With MACE-MPA-0 (machine-learned potential), we obtain for rhombohedral ZnSnO$_3$ (zinc tin oxide) (space group R3c) a total energy with respect to the R32 structure of -18.05 meV per atom.
Calculations on ilmenite SnCdO$_3$ (space group R$\bar{3}$) with PBE+D3(BJ) yield a total energy with respect to the R32 structure of -41.12 meV per atom.
Calculations on TiAlO3 (space group R-3) with SCAN (remark: doubtful: it includes the strain energy of another functional's geometry) yield a total energy with respect to the R32 structure of -27.93 meV per atom.
Calculations on rhombohedral Be$_2$KBO$_3$F$_2$ (space group R$\bar{3}$c) with rSCAN (remark: doubtful: it includes the strain energy of another functional's geometry) yield a total energy with respect to the R32 structure of -0.010 meV per atom.
With r2SCAN, we obtain for YAlO3 (space group Pnma) (remark: doubtful: it includes the strain energy of another functional's geometry) a total energy with respect to the R32 structure of -269.8 meV per atom.
With SevenNet-0+D3(BJ) (machine-learned potential), we obtain for hexagonal SnO$_2$ (tin oxide) (space group P6$_2$22) a total energy with respect to the R32 structure of 6.14 meV per atom.